Calculated properties

With r2SCAN+rVV10, we obtain for GeWO4 (space group C2/m) a formation energy per atom of -2.01 eV atom⁻¹.

With DFT (r2SCAN), we obtain for Tm2Ge2O7 (thulium pyrogermanate) (space group P41212) a formation energy per atom of -2.90 eV atom⁻¹.

Calculations on Mg2VO4 (space group P4122) with DFT (r2SCAN) yield a formation energy per atom of -2.84 eV atom⁻¹.

Calculations on Gd2GaHf3N3 (space group C2/m) with DFT (r2SCAN) yield a formation energy per atom of -1.45 eV atom⁻¹.

With r2SCAN+rVV10, we obtain for Rb3Ta3W13S32 (space group P-6m2) a formation energy per atom of -1.06 eV atom⁻¹.

Calculations on Mg8Ag21Be3 (space group R3m) with DFT (r2SCAN) yield a formation energy per atom of -0.04 eV atom⁻¹.

With DFT (r2SCAN), we obtain for Ta6Au7C4 (space group R-3m) a formation energy per atom of -0.41 eV atom⁻¹.

Calculations on Ca3C3Se (space group P-6m2) with B3LYP yield a formation energy per atom of -0.78 eV atom⁻¹.